DFT results

According to r2SCAN meta-GGA, the (110) surface plane of Lu3Si4 in Immm has a work function of 3.82 eV.

According to r2SCAN meta-GGA, the (001) surface of Sr2AlO4 in I4/mmm (remark: on (001), next to O) has an energy of H2's fragments side by side in r2SCAN of -4.91 eV.

At the r2SCAN+U level, Gd2MoO6 in C2/c shows a density of 7.07 g/cm³ and an energy above competing phases of -51 meV/atom.

According to r2SCAN meta-GGA, a neutral missing iron atom in V2FeB2 in P4/mbm has a change of the net moment by a vacancy of 2.69 μB.